Computed values

crystal & symmetry & system & theory & remark & result \\
\hline
amorphous Ga-Zn oxide (Ga:Zn = 5:1) & - & Ga atom (bonded to 6 O; to 5 O without the defect; 2.61 Å from the defect) at interstitial H (charge -1; as a hydroxyl; nearest metals Zn at 2.2 Å, Ga at 2.6 Å, Ga at 2.7 Å, Ga at 2.8 Å and Ga at 2.9 Å) & LAK on r2SCAN geometries & such values missed their lab check; a learned potential made the glass; metals trap two of the electrons; includes a lasting rearrangement of the glass & quadrupole coupling C_Q of ⁷¹Ga -23.4 MHz \\
bixbyite In2O3 & - & Rh incorporated on the In sublattice (Rh_In), In site type: 6 × O at mean 2.18 Å, spin polarization 1 μB at q = +1 and 0 μB at q = 0 & r2SCAN + one-dimensional multiphonon theory with HSE06 coupling & the host also self-traps holes; such values missed their lab check badly, and real capture can be far faster & direct multiphonon capture cross-section at 300 K (hole capture at charge 0) 1.4e-16 cm² \\
single platinum adatom on tantalum (110) subjected to 3% in-plane biaxial compression & - & - & GGA-PBEsol & not checked against measurements & hopping diffusion barrier in the easiest direction 0.651 eV \\
the aqueous equilibrium [Au(C3H4N2)(H2O)3]³⁺ + C3H4N2 ⇌ [Au(C3H4N2)2(H2O)2]³⁺ + H2O & - & ligand, in any protonation state: imidazole & r2SCAN-D4/SMD//B3LYP-D4 with 12 explicit outer waters & the same calculation in ωB97M-V/SMD missed its lab check; the method's mean absolute error on like measurements is 2.9 log units & log10 of the binding constant at 25 °C 8.5 \\
W & Im-3m & ordered alloy with lithium at a site fraction x = 1/16 on the tungsten sublattice, charge-neutral W15Li cell with Pm-3m symmetry, uniaxial tensile loading along [100], all other stress components relaxed to zero & r²SCAN & - & transverse strain (along [010], at 1% tensile strain) -0.3 %; transverse strain (along [010], at 2.5% tensile strain) -0.7 %; transverse strain (along [010], at 5% tensile strain) -1.4 %; transverse strain (along [010], at 7.5% tensile strain) -2.1 %; transverse strain (along [010], at 10% tensile strain) -2.8 %; transverse strain (along [010], at 12.5% tensile strain) -3.7 % \\
amorphous indium-gallium oxide (2:1 In:Ga) & - & O atom (bonded to 3 In; to 3 In and 1 Ga without the defect; 3.46 Å from the defect) at interstitial H (charge +1; as a hydroxyl; nearest metals In at 2.5 Å, In at 2.6 Å, In at 2.7 Å, In at 2.7 Å and Ga at 3.2 Å) & HSE06 on r2SCAN geometries & such values missed their lab check; a learned potential made the glass & quadrupole coupling C_Q of ¹⁷O 3.75 MHz \\
AlN (P63mc) at a doping level of 3.0×10²¹ cm⁻³ (6.25% substitution of Al by C) & - & neutral dopant array, unrelaxed cell (undoped r2SCAN lattice), site symmetry m, SOC off & LAK on r2SCAN geometries & not checked against measurements; other states lie between the host-like edges & calculated change in the band gap on doping (between the host-like band edges) -0.319 eV \\
F at the [1-210](10-13) STGB in hcp Ru (tilt axis [1-210], boundary plane (10-13)) & - & one solute per 0.67 nm² of boundary area & GGA-PBEsol & only its sign in r2SCAN was checked against measurements & Rice-Wang change in the work of separation per solute atom (negative if embrittling) (solute at its most stable site on either fracture surface) -4.21 eV \\